First-principles data

formula  system  method  remark  result
In-Zn-O in the amorphous phase (In:Zn at. ratio 1:2)  Zn atom (bonded to 5 O; 3.71 Å from the defect) at interstitial H (charge -1; as a hydroxyl; nearest metals Zn at 2.3 Å, In at 2.4 Å, Zn at 2.5 Å, Zn at 2.6 Å and In at 3.1 Å)  LAK on r²SCAN geometries  such values missed their lab check; a learned potential made the glass; it may ionize in a larger cell; metals trap two of the electrons, and in HSE06 such forms are almost never as stable as charge +1; includes a lasting rearrangement of the glass; the sign means little, as η is near 1  quadrupole coupling C_Q of ⁶⁷Zn -23.3 MHz
Ga-Zn-O in the amorphous phase (Ga:Zn at. ratio 1:5)  Zn atom (bonded to 3 O; to 4 O without the defect; 2.55 Å from the defect) at an O vacancy (charge +2; the missing O was bonded to 4 Zn; nearest metals Zn at 2.1 Å, Zn at 2.6 Å, Zn at 2.7 Å, Zn at 2.8 Å and Zn at 3.4 Å)  LAK on r²SCAN geometries  such values missed their lab check; a learned potential made the glass  quadrupole coupling C_Q of ⁶⁷Zn 48.9 MHz
In-Zn-O in the amorphous phase (In:Zn at. ratio 1:3)  Zn atom (bonded to 4 O at 1.96 to 2.09 Å), non-defective cell, melt-quench realization 5  LAK on r²SCAN geometries  such values missed their lab check; a learned potential made the glass  quadrupole coupling C_Q of ⁶⁷Zn 18.9 MHz
In-Zn-O in the amorphous phase (In:Zn at. ratio 1:5)  Zn atom (bonded to 5 O; 3.59 Å from the defect) at an O vacancy holding one H (charge -1; as H on metal; the missing O was bonded to 1 In and 3 Zn; nearest metals Zn at 1.8 Å, Zn at 2.0 Å, Zn at 2.2 Å, In at 2.7 Å and Zn at 3.0 Å)  r²SCAN  such values missed their lab check; a learned potential made the glass; it may ionize in a larger cell; metals trap two of the electrons, and in HSE06 such forms are almost never as stable as charge +1; includes a lasting rearrangement of the glass  quadrupole coupling C_Q of ⁶⁷Zn -20.3 MHz; field-gradient asymmetry η 0.35